Simulation summary

With HLE16, we obtain for KBiO2 [C2/c] a mean electronic relative permittivity of 3.369 and a long-wavelength refractive index (mean over directions) of 1.835.

With r2SCAN+rVV10, we obtain for ZrNbGeS6 [P3m1, trigonal] a volume of 20.5 Å³ per atom.

Calculations on BaSnS3 [C2/m, monoclinic] with r2SCAN meta-GGA yield a theoretical smallest direct gap of 1.094 eV.

Calculations on FeSi [Pm-3m] (+3% biaxial strain in the (001) plane) with GGA-PBEsol (remark: doubtful) yield a mean Fermi velocity of 1.714 10⁵ m/s.

Calculations on ordered Sn0.4Si0.1Ge0.5 [Imm2, orthorhombic] (-2% biaxial strain in the (010) plane) with HSE06 hybrid DFT yield a theoretical band gap of 0.00 eV.

With PET-OMat-S (machine-learned potential), we obtain for ordered Cr3Al0.5Ga0.5N [Fm-3m, cubic] a bulk modulus of 183 GPa.

With r2SCAN meta-GGA, we obtain for IrRhPt10 [I4/mmm, tetragonal] (+3% biaxial strain in the (001) plane) a density of states within about 0.4 eV of the Fermi level of 1.442 states/eV per atom, an energy relative to the unstrained cell of 21.69 meV/atom and a mean in-plane stress, positive in tension of 6.704 GPa.

With GGA-PBEsol, we obtain for LaSeO3F [P21/m, monoclinic] a lowest optical phonon at the zone centre (negative if imaginary) of 36.42 cm⁻¹.

Calculations on LaEu3Po4 [Pm-3m, cubic] with r2SCAN meta-GGA yield a volume of 37.4 Å³ per atom.

Calculations on MgTi2Pd3 [P4/mmm, tetragonal] (on the lattice of MgSc2Pd3) with GGA-PBEsol yield a mean distance to the nearest neighbour of 2.743 Å and a mean distance from the Ti site to its 14 nearest neighbours of 2.943 Å.

Calculations on In2AlBAs4 [Amm2, orthorhombic] (on the lattice of In2AlBP4) with HSE06 hybrid DFT yield a theoretical band gap of 0.53 eV.

With GGA-PBEsol, we obtain for ordered Mg0.5Hg0.5O [C2/c, monoclinic] a transverse speed of sound in a polycrystal of 2.213 km/s and an elastic Debye temperature of 313.8 K.